First-principles data

According to DFT-PBEsol, Ag(Cu) in SrCu2Si2 (I4/mmm, tetragonal) (1/10 substitution) has a ΔE_sub of 0.26 eV.

According to DFT (r2SCAN), neutral O(i) in ScPd6Sb (P4/mmm, tetragonal) (32 atoms per supercell) has an electronic DOS in a window of about ±0.4 eV centered on the Fermi energy of 0.403 states/eV per atom.

According to hybrid DFT (HSE06), Ga6As3P2Sb (Cm) has a ΔH_mix relative to Ga6P5Sb (Cm) and Ga6As5Sb (Cm) of 16.27 meV atom⁻¹.

At the DFT-PBEsol level, Hf(Zr) in TiP-type zirconium monophosphide (1/16 substitution) shows an electronic DOS in a window of about ±0.4 eV centered on the Fermi energy of 0.291 states/eV per atom.

According to MACE-MPA-0 (machine-learned potential), the (010) face of FeTa2O6 (ferrous tantalate) (C2/m, monoclinic) (film thickness 5.6 Å) has a surface formation energy of 0.87 J/m2.

At the hybrid DFT (HSE06) level, a (101) thin film of Sc3CuAl2 (≈12-Å-thick layer, film plane {310} in the underlying cubic frame, outermost Al exchanged for Ga) shows an E_vac − E_F of 3.64 eV.

At the DFT (r2SCAN) level, LaGa3 (C2/m, monoclinic) shows an electronic DOS in a window of about ±0.2 eV centered on the Fermi energy of 0.210 states/eV per atom.

According to MS-B86bl, the (101) surface of NbIr (P4/mmm) (6.9 Å film) (remark: doubtful: the cells may differ in a second way, such as a distortion that only some of them made, so their differences needn't come from the stated change) has an E_vac − E_F of 4.28 eV.

According to RS-DDH, neutral V(Cu) in KCuS (P63/mmc, hexagonal) (24 atoms per supercell) (remark: doubtful) has a net magnetic moment of the simulation cell (spin only) of 0.000 μ_B and a max. atomic spin moment m_s of 0.007 μ_B.

At the DFT (r2SCAN) level, Rb2NiBr5 (I4mm, tetragonal) shows a max. atomic spin moment m_s of 0.918 μ_B.

According to DFT (r2SCAN), the (110) surface of Sc3Pd2 (P4/mmm) (6.9 Å film) has an average nearest-neighbour interatomic distance of 2.776 Å, a distance between the top and bottom atomic planes of the slab of 4.723 Å and a shortest interatomic distance of 2.673 Å.

At the DFT-PBEsol level, the (10-10) face of MgPrGa (P-62m, hexagonal) (film thickness 6.4 Å) shows an electronic DOS in a window of about ±0.2 eV centered on the Fermi energy of 2.893 states/eV per atom and a max. atomic spin moment m_s of 2.323 μ_B.

According to DFT (r2SCAN), As(Sb) in Ti2SbS (R3m, rhombohedral) (1/16 substitution) has an electronic DOS in a window of about ±0.4 eV centered on the Fermi energy of 0.679 states/eV per atom.

According to r2SCAN+rVV10, neutral V(Fe) (site 1 of 2) in FeNi2 (P-62m, hexagonal) (27 atoms per supercell) has an electronic DOS in a window of about ±0.4 eV centered on the Fermi energy of 0.777 states/eV per atom, a degree of spin polarisation around E_F of -65.50 %, a net magnetic moment of the simulation cell (spin only) of 35.74 μ_B and a max. atomic spin moment m_s of 3.155 μ_B.

According to DFT (r2SCAN), Hg(Cd) in a sheet of CdI2 (cadmium diiodide) (1/16 substitution) has an ionisation energy of 6.65 eV.

At the HISS level, Zr2AgS4 (Fd-3m, cubic) shows an electronic DOS in a window of about ±0.4 eV centered on the Fermi energy of 0.344 states/eV per atom.